{"compound": "orthorhombic ordered Mg0.5Zn0.5", "space_group": "Pmma", "method": "DFT-r2SCAN", "remark": "doubtful: the cell and its end members may not have kept one structure", "energy of mixing from Mg and Zn in the P63/mmc structure [meV/atom]": -76.87}